Within r²SCAN, orthorhombic Sc₄PSe₃ (Cmmm, orthorhombic) is found to have a ⟨ε2^inter⟩ (λ = 800–2500 nm) of 14.2, an average C_abs/V of a small sphere in water (λ = 700–1350 nm) of 16.2 μm² per μm³ and an average C_abs/V of a small sphere in water (λ = 400–700 nm) of 19.2 μm² per μm³. HfCoGa2 (I4mm) was studied in r²SCAN, where its ⟨ε2^inter⟩ (λ = 800–2500 nm) equals 31.1, its average C_abs/V of a small sphere in water (λ = 700–1350 nm) equals 4.3 μm² per μm³ and its average C_abs/V of a small sphere in water (λ = 400–700 nm) equals 9.8 μm² per μm³. Within r²SCAN, Ti6N (P-31m) is found to have a ⟨ε2^inter⟩ (λ = 800–2500 nm) of 38.9, an average C_abs/V of a small sphere in water (λ = 700–1350 nm) of 4.1 μm² per μm³ and an average C_abs/V of a small sphere in water (λ = 400–700 nm) of 13.9 μm² per μm³. cubic Zr₃Zn₃N (Fd-3m, cubic) was studied in r²SCAN, where its ⟨ε2^inter⟩ (λ = 800–2500 nm) equals 40.4, its average C_abs/V of a small sphere in water (λ = 700–1350 nm) equals 5.8 μm² per μm³ and its average C_abs/V of a small sphere in water (λ = 400–700 nm) equals 16.1 μm² per μm³. Within r²SCAN, FeAl5 (I4/mcm) is found to have a ⟨ε2^inter⟩ (λ = 800–2500 nm) of 35.0, an average C_abs/V of a small sphere in water (λ = 700–1350 nm) of 3.7 μm² per μm³ and an average C_abs/V of a small sphere in water (λ = 400–700 nm) of 8.0 μm² per μm³. hexagonal ScCuSi (P-62m, hexagonal) was studied in r²SCAN, where its ⟨ε2^inter⟩ (λ = 800–2500 nm) equals 24.6, its average C_abs/V of a small sphere in water (λ = 700–1350 nm) equals 4.4 μm² per μm³ and its average C_abs/V of a small sphere in water (λ = 400–700 nm) equals 12.9 μm² per μm³. Within r²SCAN, hexagonal Ba₂Au₇In₁₂ (P-6, hexagonal) is found to have a ⟨ε2^inter⟩ (λ = 800–2500 nm) of 70.7, an average C_abs/V of a small sphere in water (λ = 700–1350 nm) of 2.76 μm² per μm³ and an average C_abs/V of a small sphere in water (λ = 400–700 nm) of 13.8 μm² per μm³. tetragonal Nb₂Se (P4/nmm, tetragonal) was studied in r2SCAN+rVV10, where its ⟨ε2^inter⟩ (λ = 800–2500 nm) equals 40.4, its average C_abs/V of a small sphere in water (λ = 700–1350 nm) equals 4.3 μm² per μm³ and its average C_abs/V of a small sphere in water (λ = 400–700 nm) equals 14.0 μm² per μm³. Within r²SCAN, Sr2IrGa (R3m) is found to have a ⟨ε2^inter⟩ (λ = 800–2500 nm) of 25.8, an average C_abs/V of a small sphere in water (λ = 700–1350 nm) of 13.4 μm² per μm³ and an average C_abs/V of a small sphere in water (λ = 400–700 nm) of 24.9 μm² per μm³. Sc5Al4 (P63/mcm) was studied in r²SCAN, where its ⟨ε2^inter⟩ (λ = 800–2500 nm) equals 43.5, its average C_abs/V of a small sphere in water (λ = 700–1350 nm) equals 5.2 μm² per μm³ and its average C_abs/V of a small sphere in water (λ = 400–700 nm) equals 21.8 μm² per μm³. Within r²SCAN, orthorhombic Sc₄Bi₃Se (Cmmm, orthorhombic) is found to have a ⟨ε2^inter⟩ (λ = 800–2500 nm) of 10.8, an average C_abs/V of a small sphere in water (λ = 700–1350 nm) of 5.7 μm² per μm³ and an average C_abs/V of a small sphere in water (λ = 400–700 nm) of 12.8 μm² per μm³. Within r2SCAN+rVV10, orthorhombic Nb₃SiC (Cmcm, orthorhombic) is found to have a ⟨ε2^inter⟩ (λ = 800–2500 nm) of 41.8, an average C_abs/V of a small sphere in water (λ = 700–1350 nm) of 4.2 μm² per μm³ and an average C_abs/V of a small sphere in water (λ = 400–700 nm) of 13.2 μm² per μm³. orthorhombic Sc₄GeTe₃ (Cmmm, orthorhombic) was studied in r²SCAN, where its ⟨ε2^inter⟩ (λ = 800–2500 nm) equals 7.9, its average C_abs/V of a small sphere in water (λ = 700–1350 nm) equals 8.8 μm² per μm³ and its average C_abs/V of a small sphere in water (λ = 400–700 nm) equals 14.8 μm² per μm³. Pr3Pd7As4 (C2/m) was studied in r²SCAN, where its ⟨ε2^inter⟩ (λ = 800–2500 nm) equals 25.7, its average C_abs/V of a small sphere in water (λ = 700–1350 nm) equals 6.6 μm² per μm³ and its average C_abs/V of a small sphere in water (λ = 400–700 nm) equals 13.9 μm² per μm³. Within r²SCAN, ZrMnPt6 (P4/mmm) is found to have a ⟨ε2^inter⟩ (λ = 800–2500 nm) of 28.8, an average C_abs/V of a small sphere in water (λ = 700–1350 nm) of 3.8 μm² per μm³ and an average C_abs/V of a small sphere in water (λ = 400–700 nm) of 8.5 μm² per μm³. orthorhombic Ca₆Zn₂In (Immm, orthorhombic) was studied in r2SCAN+rVV10, where its ⟨ε2^inter⟩ (λ = 800–2500 nm) equals 34.7, its average C_abs/V of a small sphere in water (λ = 700–1350 nm) equals 6.2 μm² per μm³ and its average C_abs/V of a small sphere in water (λ = 400–700 nm) equals 38.6 μm² per μm³. Within r²SCAN, orthorhombic Ti₃NbIr₂ (Cmmm, orthorhombic) is found to have a ⟨ε2^inter⟩ (λ = 800–2500 nm) of 42.4, an average C_abs/V of a small sphere in water (λ = 700–1350 nm) of 2.6 μm² per μm³ and an average C_abs/V of a small sphere in water (λ = 400–700 nm) of 10.8 μm² per μm³. monoclinic MnFeB₂ (P2₁/m, monoclinic) was studied in r²SCAN, where its ⟨ε2^inter⟩ (λ = 800–2500 nm) equals 34.8, its average C_abs/V of a small sphere in water (λ = 700–1350 nm) equals 4.8 μm² per μm³ and its average C_abs/V of a small sphere in water (λ = 400–700 nm) equals 15.5 μm² per μm³. tetragonal Hf₄PdCu (P4/mmm, tetragonal) was studied in r²SCAN, where its ⟨ε2^inter⟩ (λ = 800–2500 nm) equals 40.8, its average C_abs/V of a small sphere in water (λ = 700–1350 nm) equals 5.0 μm² per μm³ and its average C_abs/V of a small sphere in water (λ = 400–700 nm) equals 13.0 μm² per μm³. orthorhombic YNi₃Si₂ (Imma, orthorhombic) was studied in r²SCAN, where its ⟨ε2^inter⟩ (λ = 800–2500 nm) equals 25.9, its average C_abs/V of a small sphere in water (λ = 700–1350 nm) equals 9.7 μm² per μm³ and its average C_abs/V of a small sphere in water (λ = 400–700 nm) equals 14.0 μm² per μm³. A15 Mo₃Si was studied in r²SCAN, where its ⟨ε2^inter⟩ (λ = 800–2500 nm) equals 39.2, its average C_abs/V of a small sphere in water (λ = 700–1350 nm) equals 4.3 μm² per μm³ and its average C_abs/V of a small sphere in water (λ = 400–700 nm) equals 8.6 μm² per μm³. KSbO3-type La₃Ir₃O₁₁ was studied in r²SCAN, where its ⟨ε2^inter⟩ (λ = 800–2500 nm) equals 8.0, its average C_abs/V of a small sphere in water (λ = 700–1350 nm) equals 11.0 μm² per μm³ and its average C_abs/V of a small sphere in water (λ = 400–700 nm) equals 4.4 μm² per μm³. Within r²SCAN, orthorhombic Nd₂RuC₄ (Ibam, orthorhombic) is found to have a ⟨ε2^inter⟩ (λ = 800–2500 nm) of 18.0, an average C_abs/V of a small sphere in water (λ = 700–1350 nm) of 5.82 μm² per μm³ and an average C_abs/V of a small sphere in water (λ = 400–700 nm) of 14.8 μm² per μm³. Within r²SCAN, orthorhombic Sc₄CoGe₈ (Pmm2, orthorhombic) is found to have a ⟨ε2^inter⟩ (λ = 800–2500 nm) of 41.5, an average C_abs/V of a small sphere in water (λ = 700–1350 nm) of 5.8 μm² per μm³ and an average C_abs/V of a small sphere in water (λ = 400–700 nm) of 12.9 μm² per μm³.